Calculated properties

Compound, Space group, Functional, Maximum thickness-shear electromechanical coupling coefficient k² [%], "Highest e31,f of a substrate-clamped film [C m⁻²]", "Maximum energy harvesting figure of merit e31,f²/ε [GPa]"
CaMg₅Ta₂O₂N₆, Pc, DFT-PBEsol, 60.5, 7.08, 91.9